{"compound": "silicon-I", "system": "Bi–Se complex (Bi(Si)–Se(Si)), charge 0, spin 1/2, about C3v symmetry, nucleus: Si with 4 Si at 2.36 to 2.37 Å, 5.81 Å from the atom with the most spin, mean of 6 alike", "method": "DD-PBE0 on HSE06 geometries", "remark": "probably depends on the cell's size; the isotropic part lacks core polarization", "²⁹Si isotropic hf coupling (Axx + Ayy + Azz)/3 [MHz]": -19.7, "b(²⁹Si) (A∥ = a + 2b) [MHz]": -0.43}
{"compound": "TaN (tantalum nitride)", "space_group": "P-62m", "system": "Fe solute, chemical potentials bounded by the elemental phases or spontaneous vacancy formation, competing compounds not considered", "method": "optB86b-vdW on r²SCAN geometries", "remark": "not checked against measurements; may not be converged with the cell's size; this route is in doubt", "equilibrium interstitial diffusion activation energy Q in the Ta-rich limit, measured from its lowest-energy site [eV]": 4.97, "equilibrium interstitial diffusion activation energy Q in the N-rich limit, measured from its lowest-energy site [eV]": 7.65}
{"compound": "wurtzite gallium nitride", "system": "S–H complex (S(N)–H(i)), charge-state-specific ground-state geometry", "method": "HSE06", "remark": "not checked against measurements", "lowest eigenvalue of the elastic dipole tensor in charge state 0 (positive for lattice expansion) [eV]": 19.1, "middle principal value of the elastic dipole tensor Pij at q = 0 (positive = expands the crystal) [eV]": 19.5, "largest eigenvalue of the defect force-dipole tensor at charge 0 (positive when the defect expands the lattice) [eV]": 21.8}
{"compound": "monoclinic ZrO2", "space_group": "P21/c", "system": "Pd on Zr's site, charge +1, spin 1/2, about C1 symmetry, nucleus: Zr with 7 O at 2.03 to 2.39 Å, 2.39 Å from the atom with the most spin", "method": "PBEsol on HSE06 geometries", "remark": "a lower, rearranged state exists", "Voronoi spin population of the atom [electrons]": -0.008}
{"compound": "reaction 5 Ti(CH3CH(CH3)O)4(g) + 3 SiH3CH3(g) → Ti5Si3(s) + 20 CH3C(CH3)O(g) + 3/2 C2H4(g) + 16 H2(g)", "method": "rev-vdW-DF2", "remark": "this method missed its lab check, putting depositions too far uphill", "reaction energy from total electronic energies [eV]": 32.12, "free energy of reaction, ΔGr, at 200 °C and a partial pressure of 1 bar for each gas [eV]": 7.15, "free energy of reaction, ΔGr, at 300 °C and a partial pressure of 1 bar for each gas [eV]": 2.78, "free energy of reaction, ΔGr, at 400 °C and a partial pressure of 1 bar for each gas [eV]": -1.61}
{"compound": "silanol-terminated SiO2(101) in the α-cristobalite structure, αOH = 4.9 OH/nm² (single silanols only)", "system": "reaction O-VOCl2* + NH3 → O-VOCl(NH2)* + HCl (co-reactant's ligand exchange; following O-H* + VOCl3 → O-VOCl2* + HCl; the grafted V is bonded to one O of the surface), A = 1.63 nm² per surface cell", "method": "transition-state theory on RPBE//r²SCAN+rVV10", "remark": "r2SCAN+rVV10 missed its lab check on barriers", "log10 of the reaction rate per free site in s⁻¹ from the gas at 1 Torr and 100 °C": -9.5, "log10 of the reaction rate per free site in s⁻¹ from the gas at 1 Torr and 200 °C": -7.2, "log10 of the reaction rate per free site in s⁻¹ from the gas at 1 Torr and 300 °C": -5.7, "log10 of the reaction rate per free site in s⁻¹ from the gas at 1 Torr and 400 °C": -4.7, "log10 of the rate constant in s⁻¹ from the adsorbed state at 100 °C": -0.8, "log10 of the rate constant in s⁻¹ from the adsorbed state at 200 °C": 2.0}
{"compound": "the reaction Ru(MeCp)2* → Ru(cyclo[C(CH2)CHCHCHCH])(MeCp)* + H* on Ru(0001) precovered with 7.5 O per nm²", "system": "1.59 nm² cell", "method": "rev-vdW-DF2", "remark": "this method missed its lab check on clean surfaces' barriers; the barrier may be too high, as the path starts above the reactants' lowest state", "activation barrier relative to the adsorbed reactant [eV]": 0.85, "ETS(covered) − ETS(clean), both relative to the gas phase [eV]": 0.33}
{"compound": "ordered Hf0.5Zr0.5O2", "space_group": "Pc", "system": "Ta–O complex (Ta(Hf)–O(i)), polar o-phase, (001) planes stacked Hf/Zr/Hf/Zr, q = -2, spin state S = 1/2, local symmetry ~C1", "method": "DD-PBE0 on HSE06 geometries", "net unpaired spin on all hafnium atoms combined [electrons]": 0.04, "net unpaired spin on all oxygen atoms combined [electrons]": 0.25, "net unpaired spin on all tantalum atoms combined [electrons]": 0.67, "net unpaired spin on all zirconium atoms combined [electrons]": 0.04}
{"compound": "V_O defect in the interface region of a-La2O3 on a-SiO2", "system": "layer: amorphous La2O3, distance from interface 1: 4.9 Å, bonded atoms: 4 La", "method": "HSE06", "remark": "one site in one model; the glass itself may hold the carrier; includes a wider rearrangement of the stack; the carrier is trapped on other atoms nearby; not converged with the cell's size; this method missed its lab check; includes rebonding", "energy of the vertical 0 → -1 charge transition level measured from the valence band edge of amorphous La2O3 [eV]": 4.82, "structural relaxation energy after vertical charging, q = 0 to q = -1 [eV]": 0.53, "energy of the vertical -1 → 0 charge transition level measured from the valence band edge of amorphous La2O3 [eV]": 3.69, "structural relaxation energy after vertical charging, q = -1 to q = 0 [eV]": 0.60, "ΔQ = (Σ mi ΔR_i²)^½ between charge states 0 and -1 [amu^½ Å]": 5.2}
{"compound": "dissociation of adsorbed C2H5 into adsorbed C2H4 and H on Rh(100)", "method": "harmonic transition-state theory on rev-vdW-DF2", "remark": "this method missed its lab check on barriers", "decadic logarithm of the forward rate coefficient in s⁻¹ at 200 °C": 11.1, "decadic logarithm of the forward rate coefficient in s⁻¹ at 300 °C": 11.4, "decadic logarithm of the forward rate coefficient in s⁻¹ at 400 °C": 11.6, "base-10 logarithm of the per-site reverse rate constant in s⁻¹ at 300 °C and unit coverages": 6.9}
{"compound": "hexagonal boron nitride", "system": "Al–Al complex (Al(B)–Al(B)), at the measured lattice, charge +1, spin 1/2, about C2 symmetry, nucleus: Al with 4 N at 1.75 to 2.02 Å, part of the defect, 1.8 Å from the atom with the most spin, mean of 2 alike", "method": "PBEsol on HSE06 geometries", "remark": "the isotropic part lacks core polarization", "²⁷Al isotropic hyperfine coupling constant [MHz]": -26.3, "b(²⁷Al) = (A∥ − A_iso)/2 [MHz]": 2.48}
{"compound": "polar orthorhombic ZrO2 (space group 29) with cation-site La at 6.25% and compensating O vacancies on 1.56% of the O sublattice", "system": "uniform cation-plane-crossing switching path through Pbcm (oxygen crosses), (001) film, ε_biax = -3%, one quasirandom Zr30La2O63 cell", "method": "LDA", "remark": "not checked against measurements", "energy barrier for polarization reversal [meV per formula unit]": 97.7, "ΔE between final and initial polarization states, E_final − E_initial, with dopants kept on their original sites [meV per formula unit]": 5.7, "half the switched polarization along c [μC/cm2]": 64.7}
{"compound": "m-hafnium oxide", "system": "F–Sc complex (F(O)–Sc(Hf)), charge -1, spin 1/2, on the O site with 3 Hf at a mean 2.08 Å, about C1 symmetry, nucleus: F with 1 Sc at 2.19 Å and 2 Hf at 2.19 to 2.23 Å, part of the defect, 2.19 Å from the atom with the most spin", "method": "HSE06", "remark": "in a test radical the isotropic part was over 25% off the all-electron value", "a_iso(¹⁹F) [MHz]": 12.0, "axial component b of the fluorine-19 hyperfine interaction (A∥ = a_iso + 2b) [MHz]": 6.14}
{"compound": "third transition structure of aqueous F⁻ cleaving the Si-N bond of Si(OH)3-NHSiH3 (silicon nitride cluster model)", "system": "6 further explicit waters, etchant at 1 mol/L, associative path; at this point: H transfer", "method": "B3LYP-D4/C-PCM", "length of the Si–N bond to the leaving group [Å]": 2.029, "imaginary frequency (absolute value) [cm⁻¹]": 525}
{"compound": "4H-silicon carbide", "system": "Ca atom occupying a C lattice site (Ca(C)), 4H polytype, C site of h type, +3 charge state, 1 unpaired electron, Ca moved off the substitutional position, 1×10^20 cm⁻³ defects, no phonon–carrier scattering", "method": "HSE06 (partly with r²SCAN force constants) + T-matrix and Boltzmann transport", "remark": "the same calculation in r2SCAN missed its lab check on dopants that give free carriers; leaves out scattering by the defect's spin or reorientation; rough, as its electronic state depends on the k-points", "average defect scattering rate of 2 THz phonons from mass contrast alone [ns⁻¹]": 0.075, "average defect scattering rate of 3 THz phonons from mass contrast alone [ns⁻¹]": 0.42, "average defect scattering rate of 4 THz phonons from mass contrast alone [ns⁻¹]": 1.5, "average defect scattering rate of 6 THz phonons from mass contrast alone [ns⁻¹]": 13, "average defect scattering rate of 8 THz phonons from mass contrast alone [ns⁻¹]": 70, "average defect scattering rate of 12 THz phonons from mass contrast alone [ns⁻¹]": 29}
{"compound": "the aqueous cleavage of the Si-C bond of SiF3-CH(SiH3)2 (a cluster model of SiC or SiCO) by HF", "system": "3 further explicit waters, etchant at 1 mol/L, associative path", "method": "ωB97M-V/SMD//B3LYP-D4", "remark": "this method missed its lab check", "electronic energy of the product complex relative to the isolated reactants [kJ/mol]": -115.0}